Computed values

With DFT (PBEsol), we obtain for HfZnCuAl (F-43m) (remark: doubtful) a density of electronic states g(E) within roughly 0.2 eV on either side of the Fermi level of 0.294 states/eV per atom and a mean magnitude of the group velocity on the Fermi surface of 5.175 10⁵ m/s.